Simulation summary

Calculations on a Bi-for-Sn substitution (Bi_Sn) (site 2 of 2) in orthorhombic SnGeO4 [Pmmm] (1 in 6) with vdW-DF3-opt2 (remark: doubtful: it includes the strain energy of another functional's geometry) yield an energy of substitution of 3.31 eV.
With r2SCAN+SOC, we obtain for neutral antisite Mg on the Ca sublattice (Mg_Ca) in tetragonal Ca4MgAg3 [P4/mmm] (32-atom cell) a DOS near E_F (about ±0.4 eV) of 0.663 states/eV per atom.
Calculations on tetragonal Nb2FeB2 [P4/mbm] with GAM yield a DOS near E_F (about ±0.4 eV) of 0.394 states/eV per atom, a DOS spin polarization near E_F of 3.88 % and a highest spin moment of any atom of 2.337 μB.
With DFT-PBEsol, we obtain for the (010) surface of BaCu2Ga5 [Immm] (7.1 Å film) a workfunction of 3.68 eV.
With r2SCAN+SOC, we obtain for a neutral Al-on-Ir antisite (site 3 of 3) in La2Ir4AlSn3 [P-4m2] (30-atom cell) a DOS near E_F (about ±0.4 eV) of 0.491 states/eV per atom.
With DFT-HSE06, we obtain for monoclinic LaBrI2 [P2_1/m] a calculated energy band gap of 3.46 eV.
With PBE0, we obtain for InGa5P6 [Pm] a calculated widest DOS gap near the Fermi level E_F of 2.917 eV and a calculated occupied-unoccupied gap of 2.917 eV.
With DFT-r2SCAN, we obtain for a (10-10) slab of Cs2CaCdI6 (about 7 Å thick) an E_vac − E_CBM of 2.61 eV.
Calculations on a 2D form of monoclinic Zr3TiSe2Te6 [P2/m] (2 layers) with r2SCAN+D3(BJ) yield a DOS near E_F (about ±0.2 eV) of 0.234 states/eV per atom.
Calculations on Cs2Rh2Se3S [Cm] with r2SCAN+SOC (remark: doubtful: it includes the strain energy of another functional's geometry) yield a formation energy referenced to the R-3m phases of CsRhSe2 and CsRhS2 of 6.790 meV/atom.
With PBEsol+DMFT, we obtain for cubic HfCo4Ag [F-43m] a maximum long-time d-shell magnetic moment in the paramagnetic phase of 0.599 μB and a maximum equal-time d-shell moment of 1.540 μB.
Calculations on neutral antisite Ga on the Zn sublattice (Ga_Zn) in tetragonal Ti2ZnGa [P4/mmm] (32-atom cell) with DFT-r2SCAN yield a mean outward relaxation of the nearest neighbours around the defect of 0.007 Å and a max. displacement of host atoms of 0.028 Å.
Calculations on BaAsP2 [P-1] with rVV10 (remark: doubtful: it includes the strain energy of another functional's geometry) yield a formation energy referenced to the C2/m phases of BaP3 and BaAs3 of 16.33 meV/atom.
Calculations on a neutral Pt monovacancy (V_Pt) (next to 4 Mg and 8 Pt) in tetragonal MgPt6Al [P4/mmm] (32-atom cell) with AM05 yield a DOS near E_F (about ±0.4 eV) of 0.693 states/eV per atom.
With BLYP, we obtain for Ba substituting for Hf in Hf2Si [I4/mcm] (1 in 16) a DOS near E_F (about ±0.4 eV) of 0.599 states/eV per atom.
With LAK, we obtain for tetragonal Ta2RuNiSn2 [I-42d] a hole conductivity effective mass (directional harmonic mean) of 0.537 m₀.
Calculations on the (100) surface of Ga4P3Sb [I-42m] (11.2 Å film) with DFT-PBEsol yield a mean nearest-neighbor separation of 2.385 Å, a slab thickness between the outermost nuclei of 8.859 Å and a min. internuclear distance of 2.332 Å.
Calculations on triclinic Ir4P5N3 [P1] with DFT (LDA) (remark: doubtful: the gap is so narrow that the bands may be inverted) yield an electron band mass of 1.25 m₀.
With DFT-r2SCAN, we obtain for a neutral Sr vacancy in SrRuGe3 [P63/mmc] (30-atom cell) a DOS near E_F (about ±0.4 eV) of 0.434 states/eV per atom.
With r2SCAN+rVV10, we obtain for tetragonal Ti5Cu2Ni [I4/mmm] (remark: doubtful: the cell and its end members may not have kept one structure) a formation energy referenced to the Im-3m phases of Ti5Ni3 and Ti5Cu3 of 4.598 meV/atom.
Calculations on monoclinic Po6Bi4As2Se3 [C2/m] with B3PW91 (remark: doubtful: it includes the strain energy of another functional's geometry) yield a formation energy referenced to the R-3m phases of Po2As2Se and Po2Bi2Se of 4.245 meV/atom.
With HISS, we obtain for neutral interstitial N (N_i) in orthorhombic Sc6ZnAl5 [Cmmm] (36-atom cell) a DOS near E_F (about ±0.4 eV) of 0.316 states/eV per atom.
With DFT-r2SCAN, we obtain for tetragonal LaTiSb2(100) surface [P4/nmm] (12.7 Å film) a workfunction of 3.71 eV.
With HSEsol, we obtain for orthorhombic Cd2OSe(110) surface [Cmc2_1] (7.2 Å film) (remark: doubtful: this k-mesh is coarse for a metal) an E_vac − E_CBM of 4.37 eV.
With HISS, we obtain for the (010) surface of Ag2TlAsS4 [I222] (16.9 Å film) (remark: doubtful: the cells may differ in a second way, such as a distortion that only some of them made, so their differences needn't come from the stated change) a calculated energy band gap of 2.35 eV.
Calculations on hexagonal NiSn3 [P6_3/m] with DFT-PBEsol yield a ΔE_f of -0.11 eV per atom.
With HISS, we obtain for a Cu-for-Au substitution (Cu_Au) (next to 11 Au and 1 Ir) in tetragonal IrAu8 [I4/mmm] (6.25% Cu) a DOS near E_F (about ±0.4 eV) of 0.357 states/eV per atom.
Calculations on neutral antisite Sb on the Ga sublattice (Sb_Ga) (site 1 of 2) in rhombohedral InGaSb2 [R3m] (32-atom cell) with DFT-PBEsol yield a DOS near E_F (about ±0.4 eV) of 0.158 states/eV per atom.
With OFR2, we obtain for a neutral Cd monovacancy (V_Cd) (site 1 of 3) in orthorhombic Rb2Cd5As4 [Cmcm] (44-atom cell, from the pure elements) (remark: doubtful: it includes the strain energy of another functional's geometry) an E_form of 1.63 eV.
With DFT-r2SCAN, we obtain for a W-for-vanadium substitution (W_V) in rhombohedral Zr2TiVC4 [R3m] (1 in 4) an energy of substitution of 0.47 eV.
Calculations on tetragonal CoPdP(100) surface [P4/nmm] (7.1 Å film) with r2SCAN+rVV10 yield a surface energy γ of 2.09 J/m².
Calculations on a neutral Al monovacancy (V_Al) (next to 10 Al and 2 Ni) in orthorhombic NiAl3 [Pmmm] (32-atom cell) with DFT-PBEsol yield a DOS near E_F (about ±0.4 eV) of 0.397 states/eV per atom.